We ran r2SCAN+rVV10 on rhombohedral ordered CdSe0.2S0.8 (No. 160) and found that its ab-plane hole mass is 0.70 m₀.
We ran r²SCAN on trigonal CaPdTeO6 (No. 163) and found that its ab-plane hole mass is 6.5 m₀ and its effective mass of holes in the c direction is 3.6 m₀.
We ran r2SCAN+rVV10 on monoclinic Zn2(O2)F4 (No. 8) and found that its m_h* along a is 5.0 m₀ and its m_h* (∥ b) is 15 m₀.
When monoclinic K2SrCaF6 (No. 14) is calculated with r²SCAN, the effective mass of holes at 7° to the ab-plane normal is 19 m₀, the m_h* (∥ b) is 33 m₀ and the effective mass of holes at 7° to the a-axis is 42 m₀.
When C12H22Er2O23 (P1) is calculated with r2SCAN+rVV10, the hole effective mass m_h* at 8° to the [1−10] axis is 8.2 m₀ and the hole effective mass m_h* at 28° to the [110] axis is 36 m₀.
We ran r²SCAN on tetragonal NaAg2AsS4 (No. 121) and found that its ab-plane hole mass is 1.2 m₀ and its effective mass of holes in the c direction is 0.68 m₀.
We ran r2SCAN+rVV10 on orthorhombic K2Pa2Te5 (No. 64) and found that its m_h* (∥ b) is 2.4 m₀ and its effective mass of holes in the c direction is 4.0 m₀.
We ran r²SCAN on orthorhombic SrCuScTe2S (No. 63) and found that its m_h* along a is 0.21 m₀, its m_h* (∥ b) is 0.66 m₀ and its effective mass of holes in the c direction is 1.9 m₀.
When tetragonal zinc tin diphosphide (No. 115) is calculated with r²SCAN, the ab-plane hole mass is 0.38 m₀ and the effective mass of holes in the c direction is 0.42 m₀.
When rhombohedral BaAcSbTe (No. 160) is calculated with r2SCAN+rVV10, the ab-plane hole mass is 0.54 m₀ and the effective mass of holes in the c direction is 0.71 m₀.
We ran r2SCAN+rVV10 on LiTl2PaS4 (P2/m) and found that its hole effective mass perpendicular to the ab plane is 0.36 m₀, its m_h* (∥ b) is 1.6 m₀ and its m_h* along a is 2.4 m₀.
We ran r2SCAN+rVV10 on Cs2VTe3 (Cmcm) and found that its effective mass of holes in the c direction is 0.28 m₀.